First-principles data

Task: estimate the GGA-PBEsol result for the (010) surface of ZnSiPAs (space group Cc) (11.6 Å film).
Answer: ionisation energy 5.31 eV

Q: What does vdW-DF-cx give for a (101)-oriented MoNi surface (space group P4/mmm) (8.6 Å film)?
A: The work function is 4.72 eV.

Task: estimate the revPBE result for the (101) surface of L10 NiFe (space group P4/mmm) (10.3 Å film).
Answer: mean density of states in a window of roughly ±0.2 eV centred on EF 0.873 states/eV per atom, spin polarization near EF -61.74 % and maximum spin magnetic moment on a single atom 2.835 μ_B

Task: estimate the GGA-PBEsol result for Ga incorporated on the Ge sublattice (Ga_Ge) in magnesium germanium nitride (space group P3m1) (under +1.6% of biaxial strain in the (0001) plane (on the ordered crystal's own axes), 25% Ga).
Answer: unit-cell parameter a 3.260 Å, length of lattice vector c 5.358 Å, ⟨dNN⟩ at the dopant site 1.857 Å and volumetric strain based on volume per atom 0.583 %

Task: estimate the r²SCAN result for neutral antisite Ti on the Nb sublattice (Ti_Nb) in TiNbSi4 (space group F222) (36-atom cell).
Answer: mean density of states in a window of roughly ±0.4 eV centred on EF 0.265 states/eV per atom

Task: estimate the GGA-PBEsol result for TiWGe2Si2 (space group F222).
Answer: bulk elastic modulus 169 GPa

Q: What does PET-MAD-S 1.6 (machine-learned potential) give for CuAl5 (space group Cmmm)?
A: The Hill shear modulus is 47.55 GPa and the Hill-averaged Young's modulus is 122.8 GPa.

Task: estimate the GGA-PBEsol result for ordered Si0.5Sn0.125Ge0.375 (space group P-43m).
Answer: Hill shear modulus 50.37 GPa, Hill-averaged Young's modulus 123.4 GPa, ΔE_mix vs. F-43m SiSn and F-43m SiGe 28.38 meV per atom, Poisson's ratio (Voigt–Reuss–Hill average) 0.225, Vickers hardness (empirical model) 7.606 GPa and longitudinal sound velocity vl (polycrystalline) 5.870 km s⁻¹